Simulation summary

According to r2SCAN meta-GGA, O interstitial near the amorphous HfO2/amorphous In2O3 interface (3.1 Å into the amorphous HfO2 from interface 1, bonded to 3 Hf at charge 0, bonded to 3 Hf at charge -2) (remark: one site in one model; one charge is only metastable; includes a wider rearrangement of the stack; the defect moves or rebonds away from this site; not converged with the cell's size; its depth differs with its charge; the same calculation in HSE06 missed its lab check) has a thermodynamic transition level ε(0/-1) relative to the valence band maximum of amorphous In2O3 of 1.31 eV.